{"compound": "Al on Ga's site with added F near the interface of amorphous SiO2 on amorphous InGaZnO4 (model 2)", "system": "distance from interface 1 into the amorphous InGaZnO4: 2.3 Å", "method": "hybrid DFT (HSE06)", "remark": "one site in one model; includes a wider rearrangement of the stack; not checked against measurements", "E_bind (> 0 if bound) relative to interstitial F 7.0 Å into amorphous InGaZnO4, E_F at VBM (a-InGaZnO4) [eV]": 3.86}